DFT results

formula  space group  case  theory  remark  calculated band-gap energy [eV]  measured
half-Heusler NiTbSb  -  -  DFT (r2SCAN)  4f levels left out  0.43  -
VSe2I2  C2/m  -  hybrid DFT (HSE06)  -  1.66  -
Cd2GeS4  I-42m  -  hybrid DFT (HSE06)  -  3.00  -
InGeSe3  P-31m  -  r2SCAN+rVV10  -  1.03  -
MgSnAs2O8  C2/m  -  hybrid DFT (HSE06)  -  3.68  -
YCuS2  P3m1  -  hybrid DFT (HSE06)  -  2.35  -
Ti4AlN2  Cmcm  -  hybrid DFT (HSE06)  -  0.00  -
Ti6Ga2O  Fm-3m  -  hybrid DFT (HSE06)  -  0.31  -
Sn2Na2Se3  C2/c  -  r2SCAN+rVV10  -  1.53  -
PdB12S11O54  P1  -  hybrid DFT (HSE06)  -  2.52  -
Zr2Sc3C2N2  R-3m  nonmagnetic calculation  DFT (r2SCAN)  -  0.00  -
Ti4HfN4  Cm  -  r2SCAN+rVV10  -  0.00  -
GaPd2Ca2  Fdd2  -  DFT (r2SCAN)  -  0.00  -
GdAgTe2  P-421m  -  hybrid DFT (HSE06)  -  1.47  -
SnGa8Zn12Cd3Ag8S32  P1  -  HSEsol  -  1.90  -
RhAsSe  P213  -  hybrid DFT (HSE06)  -  1.51  -
VCa6O8  Fm-3m  -  DFT (r2SCAN)  -  0.81  -
ordered Hf0.875Ti0.125O2  Fm-3m  -  r2SCAN0  -  4.53  -
MgSi12O24  P1  nonmagnetic calculation  DFT (r2SCAN)  -  2.98  -
HgInAsSe  R3m  -  r2SCAN+rVV10  -  0.00  -
ScGeTe3  P-31m  start: r²SCAN  GW (G₀W₀@r2SCAN)  -  1.29  -
NiTaRb2Se4  Fddd  -  r2SCANh  -  1.97  -
PbZr8Ge7O32  I-4  no spin  hybrid DFT (HSE06)  -  4.61  -
Sc2SiSe4  Fd-3m  -  hybrid DFT (HSE06)  -  0.51  -
La2Ba2Se5  Cmcm  -  DD-RSH-CAM with spin-orbit coupling  -  2.60  -
Ni24Sr23KO72  Cm  nonmagnetic calculation  r2SCAN+U  -  0.00  -
GdK3F6  P21/c  -  hybrid DFT (HSE06)  -  8.35  -
antifluorite Rb2O  -  -  hybrid DFT (HSE06)  -  2.64  -
zinc-blende ZnS  F-43m  -  DD-r2SCANH with spin-orbit coupling  -  4.00  band gap = 3.68 eV (zincblende, 300 K)
In3AsSe3  Cm  -  r2SCAN+rVV10  -  0.44  -
MnB11S12O54  P1  -  hybrid DFT (HSE06)  -  3.44  -
BaMgTe2  Pnma  -  hybrid DFT (HSE06)  -  2.02  -